Simulation summary

Within HISS, complex of one oxygen vacancy and 2 hydrogen atoms near the a-HfO2/a-InGa3Zn2O8 interface (2.5 Å deep in a-InGa3Zn2O8, measured from interface 1) (remark: one site in one model; a metastable level in HSE06; the glass itself may hold the carrier; the same calculation in HSE06 missed its lab check) is found to have a trap energy ET − EV for the +1/0 transition, with respect to the a-InGa3Zn2O8 valence band of 3.56 eV.

Within hybrid DFT (HSE06), near-interface oxygen vacancy in a-Al2O3/a-InGa3Zn2O8 (a-Al2O3 side, 0.4 Å from interface 2, local coordination 2 Al + 1 Ga + 1 In) (remark: one site in one model; a metastable level; a nearby site is lower; a lower state of another sort isn't counted; this method missed its lab check) is found to have a trap energy ET − EV for the +1/0 transition, with respect to the a-InGa3Zn2O8 valence band of 2.74 eV, an EC − Et (+1/0, a-InGa3Zn2O8) of 0.12 eV, a trap energy ET − EV for the +1/0 transition, with respect to the a-Al2O3 valence band of 2.37 eV and an EC − Et (+1/0, a-Al2O3) of 3.07 eV.